DFT results

HSE gives Be2MgN2 (space group P-3m1) a formation energy of -1.13 eV per atom.
GGA-PBEsol predicts that YRh2B2C (space group I4/mmm) has an electron-phonon-coupling-weighted log-average phonon energy of 23.2 meV, a London penetration depth λL in the clean limit of 49 nm, a ξ_clean of 3446 nm and a λ × mean-squared phonon energy of 585 meV².